Task: estimate the r2SCAN ΔSCF on r2SCAN+rVV10 geometries result for a surface Ga atom (bonded to 3 O, and to O of the adsorbate; 1.5 Å below the adsorbate-free surface's top heavy atom) beside the adsorbed product of the step O-Ta(NtBu)(NEt2)2* + H2O → O-Ta(NtBu)(NEt2)(OH)* + HNEt2 (earlier: Ta(NtBu)(NEt2)3 binds at O-H and loses NEt2 as HNEt2) on amorphous InGaZnO4 bearing 6.9 OH groups per square nanometer (at a coverage of 0.86/nm²) (remark: its lab check passed, but had no case like this; one small patch, and a learned potential made the glass; the surface is metastable, as it has a lower form; the product may have lower forms).
Answer: core-level Ga 2p3/2 binding-energy shift (relative to the substrate's own line) 0.54 eV, initial-state part of the Ga 2p3/2 shift (relative to the substrate's own line) 0.21 eV and final-state (screening) part of the Ga 2p3/2 shift (relative to the substrate's own line) 0.33 eV

Q: What does PBEsol ΔSCF on r2SCAN+rVV10 geometries give for a surface Ga atom (bonded to 3 O, and to C of the adsorbate; 0.2 Å below the adsorbate-free surface's top heavy atom) beside reacted hexafluorobutadiene (split into F (on Ga) and C4F5 (on Ga and O)) on clean β-Ga2O3(010) slab (at a coverage of 0.73/nm²) (remark: its lab check passed, but had no case like this; the surface is metastable, as it has a lower form; other products may be lower)?
A: The core-level Ga 2p3/2 binding-energy shift (relative to the substrate's own line) is -0.28 eV.